Simulation summary

[r2SCAN] trigonal tungsten molybdenum chromium nitride (W2MoCrN4) in P3m1, trigonal: E_form = -0.39 eV per atom
[PBEsol] tetragonal hafnium zirconium niobium oxide (HfZr2NbO8) in I-4, tetragonal: E_form = -3.28 eV per atom
[PBEsol] PbSiGe2 in Pmm2: E_form = 0.24 eV per atom
[PBEsol] L12 ScPd3: E_form = -0.88 eV per atom
[PBE+U] EuAu4Sn2 in I4/mcm: E_form = -0.37 eV per atom
[PBE+D3(BJ)] CdZnSnO4 in Imma (remark: doubtful: it includes the strain energy of another functional's geometry): E_form = -1.42 eV per atom
[PET-OMAD-S (machine-learned potential)] CsCl-type PdMg in Pm-3m, cubic: E_form = -0.70 eV per atom
[r2SCAN] orthorhombic potassium bismuth hafnium oxide (KBiHf2O6) in Amm2, orthorhombic: E_form = -2.98 eV per atom